- pyrochlore Er₂Pt₂O₇: r²SCAN (remark: 4f moments left out) magnetic moment 0.00 μB/atom
- Ti₄CO (space group No. 109): r²SCAN magnetic moment 0.00 μB/atom
- BaTi(PO₄)₂ (space group No. 15): r²SCAN magnetic moment 0.00 μB/atom
- Hf4GaGe (space group I422): r²SCAN magnetic moment 0.00 μB/atom
- Ca2ZnAsN (space group P21/m): r2SCAN+rVV10 magnetic moment 0.00 μB/atom
- CaCd₂Se₃ (space group No. 9): r²SCAN magnetic moment 0.00 μB/atom
- Hf₅C₄N (space group No. 12): r²SCAN magnetic moment 0.00 μB/atom
- Rb₂SnO₃ (space group No. 63): HSEsol magnetic moment 0.00 μB/atom
- Pb₂Y₂O₇ (space group No. 227): r²SCAN magnetic moment 0.00 μB/atom
- Ni₄TiGeO₈ (space group No. 71): r2SCAN+U magnetic moment 0.00 μB/atom
- Sr₄SbAsO (space group No. 129): r²SCAN magnetic moment 0.00 μB/atom
- Zr₉TiIn₂ (space group No. 47): GGA-PBEsol magnetic moment 0.00 μB/atom